Calculated properties

We ran DFT-HSE06 on monoclinic FeRuP4 in P2/m, No. 10 (+2% biaxial strain in the (001) plane, other dimensions held) and found that its conduction-band effective mass is 0.73 m_0.
When trigonal VHfSe3Te in P3m1, No. 156 (on the lattice of HfTaSe3Te) is calculated with vdW-DF2, the net spin moment is 0.2 μB/atom.
We ran DFT-PBEsol on cubic Ir4YMg in F-43m, No. 216 and found that its atomic volume is 17 A^3/atom.
We ran DFT-PBEsol on CuTa3Nb2Ru6 in P4mm and found that its incompressibility is 247 GPa.
We ran SevenNet-0 (machine-learned potential) on tetragonal In3AgZr4 in P4/mmm, No. 123 and found that its E_f is -0.3 eV/atom.
When Zr5Al2Si3 in R-3m is calculated with PET-OMat-S (machine-learned potential), the lowest Γ-point phonon frequency excluding acoustic modes (imaginary reported as negative) is 58.48 1/cm.
We ran rVV10 on monoclinic CH7P7O4 in Pc, No. 7 (+1% biaxial strain in the (100) plane) (remark: doubtful) and found that its direction-averaged hole mass mh (harmonic mean) is 1.187 m_0.
When monoclinic Be2CsI5 in C2, No. 5 is calculated with DFT-PBEsol, the Debye temperature from elastic wave velocities is 116.9 K.
We ran DFT-PBEsol on orthorhombic Pt2PdBaO6 in Cmmm, No. 65 and found that its incompressibility is 183 GPa.
We ran EAM (force field) on FePt6Ag in P4/mmm and found that its lowest Γ-point phonon frequency excluding acoustic modes (imaginary reported as negative) is 76.19 1/cm.
When monoclinic K2Ge2H4ICl in Pm, No. 6 is calculated with SevenNet-l3i5+D3(BJ) (machine-learned potential) (remark: doubtful: it relaxed to a cell whose proportions differ from the given one's by over 8%), the lowest Γ-point phonon frequency excluding acoustic modes (imaginary reported as negative) is 32.07 1/cm.
We ran DFT-PBEsol on inverse Heusler AlCoMn2 (remark: doubtful) and found that its atomic volume is 11 A^3/atom.
When orthorhombic W6MoTa in Cmmm, No. 65 is calculated with DFT-PBEsol, the Voigt–Reuss–Hill shear modulus is 142.6 GPa, the VRH-averaged elastic modulus E is 370.2 GPa, the VRH Poisson's ratio is 0.298, the aggregate compressional wave velocity VP is 5.233 km s⁻¹, the transverse elastic wave velocity in the polycrystal is 2.807 km s⁻¹ and the Debye temperature from elastic wave velocities is 371.7 K.
When triclinic C10H24Cu2N4O8 in P-1, No. 2 (at 2 GPa) is calculated with MVS (remark: not the ground state), the maximum local spin moment is 0.002 μB.
When cubic TiZr3Se8 in P-43m, No. 215 is calculated with DFT-r2SCAN (remark: doubtful), the conduction-band effective mass is 0.69 m_0.
When orthorhombic In5Lu3 in Cmmm, No. 65 is calculated with MACE-MPA-0 (machine-learned potential) (remark: without LO-TO splitting), the ω_max(Γ) is 121 1/cm.
When monoclinic Ti2ZrGeO8 in Cm, No. 8 (at 10 GPa) is calculated with HSEsol, the calculated direct band gap is 4.582 eV.
When CBrN in Pmmn (at 1.5 GPa) is calculated with HSE06+D3, the calculated direct band gap is 6.378 eV and the direction-averaged hole mass mh (harmonic mean) is 1.439 m_0.
We ran DFT-r2SCAN on Ru3Ge in Pm-3m and found that its net spin moment is 0.9 μB/atom.
When ZrNb2MoS8 in P3m1 is calculated with vdW-DF3-opt2, the calculated energy band gap is 0.0 eV.
When Ni3Bi in I4/mmm is calculated with rVV10, the electronic DOS in a window of about ±0.2 eV centered on the Fermi energy is 0.855 states/eV per atom and the avg. Fermi velocity vF is 3.391 10⁵ m/s.
We ran SevenNet-l3i5 (machine-learned potential) on monoclinic PdTcO4 in P21/c, No. 14 and found that its lowest Γ-point phonon frequency excluding acoustic modes (imaginary reported as negative) is 99.05 1/cm.
We ran DFT-r2SCAN on rhombohedral Ni3PtPd2 in R-3m, No. 166 and found that its net spin moment is 0.6 μB/atom.
When C2H8BrNOGe in P-1 (at 4.5 GPa) is calculated with DFT (LDA), the calculated energy band gap is 3.3 eV.